First-principles data

the gas-phase dissociative electron attachment e⁻ + TaCl4(NEt2) → TaCl4⁻ + NEt2 was studied in PBE0-D3(BJ)//ωB97X-D3(BJ) (remark: not checked against measurements; a ground state's spin is unsure), where its minimum energy thermochemically required for the reaction at 0 K equals 1.43 eV.
Within r²SCAN-D4//ωB97X-D3(BJ), e + TiO(OH)₂ → OH + TiO(OH)+ + 2e (dissociative ionization, gas phase) (remark: not checked against measurements) is found to have a minimum energy thermochemically required for the reaction at 0 K of 12.29 eV.
Within CCSD(T)//ωB97X-D3(BJ), the gas-phase dissociative electron attachment e⁻ + GaH2(OtBu) → GaH(OtBu) + H⁻ (remark: not checked against measurements) is found to have a minimum energy thermochemically required for the reaction at 0 K of 2.66 eV.
Within CCSD(T)//ωB97X-D3(BJ), dissociative ionization of gaseous MoO₂H into MoO₂ + H⁺ + 2 e⁻ by electron impact (remark: not checked against measurements; some of this molecule's thresholds have a large triples correction) is found to have a minimum energy thermochemically required for the reaction at 0 K of 16.66 eV.
the gas-phase dissociative ionization e⁻ + Hf(OMe)4(AsH3) → Hf(OMe)4 + AsH3⁺ + 2 e⁻ was studied in r²SCAN-D4//ωB97X-D3(BJ) (remark: not checked against measurements), where its minimum energy thermochemically required for the reaction at 0 K equals 9.79 eV.
the gas-phase dissociative electron attachment e⁻ + PMe2Ph → PMePh + CH3⁻ was studied in B2GP-PLYP-D3(BJ)//ωB97X-D3(BJ) (remark: not checked against measurements), where its minimum energy thermochemically required for the reaction at 0 K equals 2.99 eV.
Within B2GP-PLYP-D3(BJ)//ωB97X-D3(BJ), the CO⁺ + Mo(CO)₃(N₂) + 2e⁻ fragmentation channel of gas-phase Mo(CO)₄(N₂) under electron impact (remark: not checked against measurements) is found to have a minimum energy thermochemically required for the reaction at 0 K of 15.68 eV.
Within r²SCAN-D4//ωB97X-D3(BJ), the reaction AlCl(g) + e⁻ → Al⁺(g) + Cl⁻(g) + e⁻ (remark: not checked against measurements) is found to have a minimum energy thermochemically required for the reaction at 0 K of 7.74 eV.
Within r²SCAN-D4//ωB97X-D3(BJ), the reaction PtOF(g) + e⁻ → PtF⁻(g) + O(g) (remark: not checked against measurements; a ground state's spin is unsure) is found to have a minimum energy thermochemically required for the reaction at 0 K of 2.40 eV.
Within CCSD(T)//ωB97X-D3(BJ), the gas-phase ion-pair formation e⁻ + GaClI → GaCl⁺ + I⁻ + e⁻ (remark: not checked against measurements) is found to have a minimum energy thermochemically required for the reaction at 0 K of 7.80 eV.
electron-impact dissociative attachment of AsFCl gas forming AsF and Cl⁻ was studied in CCSD(T)//ωB97X-D3(BJ) (remark: not checked against measurements), where its minimum energy thermochemically required for the reaction at 0 K equals -0.31 eV.
Within r²SCAN-D4//ωB97X-D3(BJ), the gas-phase dissociative electron attachment e⁻ + InHMeCl → InHCl⁻ + CH3 (remark: not checked against measurements) is found to have a minimum energy thermochemically required for the reaction at 0 K of 0.33 eV.
the gas-phase dissociative electron attachment e⁻ + SbMe2(NCO) → SbMe2⁻ + NCO was studied in CCSD(T)//ωB97X-D3(BJ) (remark: not checked against measurements), where its minimum energy thermochemically required for the reaction at 0 K equals 2.67 eV.
the gas-phase dissociative ionization e⁻ + InCl2(OEt) → InCl2⁺ + OEt + 2 e⁻ was studied in PBE0-D3(BJ)//ωB97X-D3(BJ) (remark: not checked against measurements; a structure keeps a stray imaginary mode), where its minimum energy thermochemically required for the reaction at 0 K equals 10.81 eV.
Within CCSD(T)//ωB97X-D3(BJ), the gas-phase electron-impact dissociative ionization e + IrClBr₃ → IrClBr₂⁺ + Br + 2e (remark: not checked against measurements; a ground state's spin is unsure) is found to have a minimum energy thermochemically required for the reaction at 0 K of 11.02 eV.
Within B2GP-PLYP-D3(BJ)//ωB97X-D3(BJ), the gas-phase dissociative electron attachment e⁻ + tBuNH2 → (CH3)2CNH2 + CH3⁻ (parent molecule: tert-butylamine) (remark: not checked against measurements) is found to have a minimum energy thermochemically required for the reaction at 0 K of 3.38 eV.
Within r²SCAN-D4//ωB97X-D3(BJ), the gas-phase dissociative electron attachment e⁻ + Al(iBu)3 → Al(iBu)2 + iBu⁻ (remark: not checked against measurements) is found to have a minimum energy thermochemically required for the reaction at 0 K of 3.18 eV.
Within PBE0-D3(BJ)//ωB97X-D3(BJ), the gas-phase ion-pair formation e⁻ + ZnMe(CH2tBu) → Zn(CH2tBu)⁺ + CH3⁻ + e⁻ (remark: not checked against measurements) is found to have a minimum energy thermochemically required for the reaction at 0 K of 9.78 eV.
Within CCSD(T)//ωB97X-D3(BJ), the gas-phase ion-pair formation e⁻ + Si(vinyl)Cl → SiCl⁺ + C2H3⁻ + e⁻ (remark: not checked against measurements) is found to have a minimum energy thermochemically required for the reaction at 0 K of 10.22 eV.
the gas-phase ion-pair formation e⁻ + NiCl2(NMe3) → NiCl(NMe3)⁺ + Cl⁻ + e⁻ was studied in r²SCAN-D4//ωB97X-D3(BJ) (remark: not checked against measurements), where its minimum energy thermochemically required for the reaction at 0 K equals 7.26 eV.
Within ωB97M-V//ωB97X-D3(BJ), the gas-phase ion-pair formation e⁻ + InF3(NHMe2) → InF3⁻ + HNMe2⁺ + e⁻ (remark: not checked against measurements) is found to have a minimum energy thermochemically required for the reaction at 0 K of 7.38 eV.
the gas-phase dissociative electron attachment e⁻ + InBr3(OMe2) → InBr3⁻ + Me2O was studied in ωB97M-V//ωB97X-D3(BJ) (remark: not checked against measurements), where its minimum energy thermochemically required for the reaction at 0 K equals -1.46 eV.
the gas-phase ion-pair formation e⁻ + Ta(NMe2)3 → Ta(NMe2)2⁺ + NMe2⁻ + e⁻ was studied in PBE0-D3(BJ)//ωB97X-D3(BJ) (remark: not checked against measurements; a ground state's spin is unsure), where its minimum energy thermochemically required for the reaction at 0 K equals 8.84 eV.
Within B2GP-PLYP-D3(BJ)//ωB97X-D3(BJ), the gas-phase dissociative ionization e⁻ + Fe(C4H6)(CO) → Fe(CO)⁺ + 1,3-C4H6 + 2 e⁻ (ligand: butadiene) (remark: not checked against measurements) is found to have a minimum energy thermochemically required for the reaction at 0 K of 8.88 eV.